formula & system & functional & remark & ¹⁷O C_Q [MHz] \\
\hline
a-InGaZnO$_{4}$ at a low density of 4.75 g/cm³ & O atom (bonded to 2 In, 1 Ga and 1 Zn; 2.87 Å from the defect) at an O vacancy holding one H (charge -1; as H on metal; the missing O was bonded to 2 In, 1 Ga and 1 Zn; nearest metals Zn at 2.1 Å, Ga at 2.2 Å, In at 2.6 Å, Ga at 3.2 Å and In at 3.2 Å) & HSE06 on r2SCAN geometries & such values missed their lab check; a learned potential made the glass; it may ionize in a larger cell; metals trap two of the electrons, and in HSE06 such forms are almost never as stable as charge +1; includes a lasting rearrangement of the glass & 3.12 \\